Calculated properties

PBE run on CsSrF3 (space group Pm-3m) (remark: without LO-TO splitting) finished: highest zone-center phonon = 318 cm-1
WC run on TiMoN2 (space group P-6m2) (remark: without LO-TO splitting) finished: highest zone-center phonon = 656 cm-1
PBE run on LaPdBiSb (space group P4/nmm) (remark: without LO-TO splitting) finished: highest zone-center phonon = 157 cm-1
PBE run on antiperovskite La3InN (space group Pm-3m, cubic) (remark: without LO-TO splitting) finished: highest zone-center phonon = 291 cm-1